Calculated properties

| crystal | system | functional | remark | result |
|---|---|---|---|---|
| Mg-substituted BaZrO3 perovskite (1 Mg replacing Zr, 1 O vacancy, 8-f.u. cell) | clamped single-domain crystal at 0 K, lowest-energy atomic arrangement found, optimized at zero stress, space group Cm, referred to pseudocubic axes a ≤ b ≤ c | DFT-LDA | the same calculation in r2SCAN+rVV10 missed its lab check; functionals disagree on whether it's polar; the cell is polar, so this may be a frozen ferroelectric's response | lowest principal static dielectric constant 34.3; intermediate principal static dielectric constant 40.1; static dielectric constant εs (largest principal component) 46.0 |
| ZnO | Re substitutional on Zn, charge +3, spin 1, about C3v symmetry, nucleus: Zn with 4 O at 1.90 to 2.23 Å, 3.11 Å from the atom with the most spin, mean of 3 alike | r2SCAN on HSE06 geometries | the isotropic part lacks core polarization | ⁶⁷Zn isotropic hyperfine interaction A_iso 12.6 MHz; axial hyperfine parameter b(⁶⁷Zn) (where A∥ = a + 2b) 0.33 MHz |